First-principles data

Formula  Space group  System  Functional  Wavenumber of the lowest-lying optical phonon at the Brillouin zone centre (negative if imaginary) [cm⁻¹]
TaNb2Mo5  I4/mmm  -1.5% biaxial strain in the (001) plane, other dimensions held  r²SCAN  135.5
GaInPSb  R3m  under uniaxial strain of +3.6% in the [0001] direction, other dimensions fixed  PET-OMat-S (machine-learned potential)  33.42
CuCdSi  F-43m  -  SevenNet-l3i5 (machine-learned potential)  98.75
CO2  Pnma  -  HSE06+D3  46.60
Ru2GeO  R3m  -  r²SCAN  37.04
TaNb4  R-3m  -  HSE  113.7
ZnBe3Se4  P-43m  at p = 2.5 GPa  vdW-DF3-opt1  97.18
Ga5PSb4  R3m  -  PET-OMat-S (machine-learned potential)  33.56